gallium carbide (Ga8C) in C2/m, no. 12
functional: DFT-r2SCAN
mass per unit volume: 5.72 g/cm^3
E_hull (compound itself excluded from the hull): 39 meV atom⁻¹
E_coh per atom: 3.33 eV per atom
DOS at EF: 0.17 per eV per atom

AlV2O4 in P212121
functional: DFT-HSE06
mean altermagnetic spin-splitting energy calculated with the HSE06 hybrid functional: 0.006 eV

titanium iron carbide (Ti2Fe2C) in Fd-3m, no. 227, (111) face
functional: DFT-r2SCAN
γ_surf: 2.14 J m-2

AlMoO3(PO4) in P21/c
functional: r2SCAN+rVV10
calculated minimum direct energy gap: 3.73 eV

silver nickel telluride (Ag4NiTe4) in P-1, no. 2
functional: r2SCAN+rVV10
formation energy per atom: -0.08 eV per atom

potassium titanium zinc arsenide (K4Ti2ZnAs4) in P-42m, no. 111, double counting: fixed, bands: r2scan, kelvin: 600
functional: r2SCAN+DMFT at 600 K with a fixed double counting
magnetic-ion PDOS normalized to the total DOS at the poorer DMFT gap edge (0 when the gap is absent or determined by a wide band): 0.00 %

iron nickel nitride (Fe2Ni4N) in Cmmm, no. 65
functional: DFT-r2SCAN
largest atomic magnetic moment: 3.16 μ_B
volume magnetization μ0M: 1.27 T
spin polarization ratio at the Fermi energy (absolute value): 42 %
E(lowest non-FM order) − E(FM): 6 meV per magnetic atom

calcium silver oxide (CaAg4O3) in P-1, no. 2
functional: DFT-r2SCAN
atomic volume: 16.1 Å^3/atom

As2AuCl2Cu5Li6O in P4/mmm, no. 123, spin polarization neglected
functional: DFT-r2SCAN
atomic volume: 14.2 Å^3/atom

Fe2O9S2 in C2/m, no. 12
functional: r2SCAN+U+rVV10
formation energy per atom: -1.60 eV per atom

Cs3MgInSn3 intermetallic in P2_12_12_1, no. 19
functional: DFT-r2SCAN
mass per unit volume: 3.98 g/cm^3
E_hull (compound itself excluded from the hull): 43 meV atom⁻¹
E_coh per atom: 2.30 eV per atom

O25P6Si5 in R-3, no. 148
functional: DFT-r2SCAN
total magnetic moment per atom: 0.00 μ_B/atom